First-principles data

Formula, Symmetry, Theory, Remark, Energy of mixing from YTi2Si2 and YCd2Si2 in the P-3m1 structure [meV/atom]
YTiCdSi2, P3m1, PBE, doubtful: it includes the strain energy of another functional's geometry, -21.34